Computed values

Task: estimate the GGA-PBE result for Ir2 Nb1 O8 Ru1 (Cmm2) (+1.6% strain along [001], no Poisson relaxation).
Answer: total magnetic moment per atom 0.06 μ_B/atom

Q: What does PW91 give for CrBO3 (R-3c) (spins alternating (0001) planes)?
A: The total magnetic moment per atom is 0.00 μ_B/atom.

Q: What does GGA-PBE give for Ti1 Zn2 (Fd-3m) (initial space group R32)?
A: The total magnetic moment per atom is 0.37 μ_B/atom.

Task: estimate the GGA-PBE result for Co4 Cu1 Ru1 (C2/m) (+1.2% uniaxial deformation along [100]).
Answer: total magnetic moment per atom 1.04 μ_B/atom

Task: estimate the GGA-PBEsol result for Bi1 Te4 V1 (P2/m) ((001)-plane biaxial strain: -2.4%).
Answer: total magnetic moment per atom 0.14 μ_B/atom

Q: What does revTPSS give for C15 TaCo2 (with the lattice vectors of ZrCo2)?
A: The total magnetic moment per atom is 0.27 μ_B/atom.

Task: estimate the RPBE result for MnPt6Si (P4/mmm) (remark: not the ground state).
Answer: total magnetic moment per atom 0.00 μ_B/atom

Q: What does GGA-PBEsol give for a sheet of CrBi2S2Te2 (+3% biaxial strain in its plane)?
A: The total magnetic moment per atom is 0.57 μ_B/atom.

Q: What does HSE give for Hf2 Te8 V1 Zr1 (P-3m1)?
A: The total magnetic moment per atom is 0.10 μ_B/atom.

Task: estimate the PBE+U result for Ba3 F2 Mn2 O5 (I4/mmm).
Answer: total magnetic moment per atom 0.67 μ_B/atom

Q: What does r²SCAN give for In1 Lu1 V1 (Fmm2) ((010)-plane biaxial strain: +1.5%)?
A: The total magnetic moment per atom is 0.00 μ_B/atom.

Measurements on FeCo (Pm-3m) find a saturation moment per atom of 2.4 μB (nearly complete atomic order).
Task: estimate the PW91 result for α′-FeCo.
Answer: total magnetic moment per atom 2.24 μ_B/atom